Computed values

At the r2SCAN on r2SCAN+rVV10 geometries level, one N2 molecule in a-Al3O3N (remark: not checked against measurements; a learned potential made the glass; for the intact gas, which may also react with the glass) shows a solution energy E_sol at the lowest-energy site (gas-phase reference, negative = bound, median over 5 simulation cells) of 2.11 eV.
According to rev-vdW-DF2 on r2SCAN+rVV10 geometries, one Ne atom in a-Al2SiO5 (remark: not checked against measurements; a learned potential made the glass; in some cells counted from a lower form of the glass) has a solution energy E_sol at the lowest-energy site (gas-phase reference, negative = bound, median over 5 simulation cells) of 0.07 eV.